Simulation summary

formula	space group	case	method	remark	vacuum work function [eV]
Zr2Cu	I4/mmm	(110) surface, 9.0 Å film	PBEsol	-	3.91
tetragonal Ti4Rh5Al(110) surface	P4/mmm	4.1 Å film	HSE06	-	4.29
orthorhombic Sc7Co2S2(010) surface	Imm2	6.8 Å film	r²SCAN	-	3.95
monoclinic Ni2Cu(001) surface	C2/c	6.1 Å film	HSEsol	doubtful: the cells may be in different spin or electronic states, so their differences needn't come from the stated change	4.38